DFT results

At the r²SCAN+rVV10 on rescaled rev-vdW-DF2 geometries level, Nb substituting for one Si atom at a depth of 5.6 Å in Si-terminated ZrSi2(021) (axes c < a < b, Nb relaxes off the site) (remark: the same calculation in rev-vdW-DF2 missed its lab check on pure metals) shows a substitution energy of Nb for Si relative to bulk Nb and bulk Si of 1.65 eV.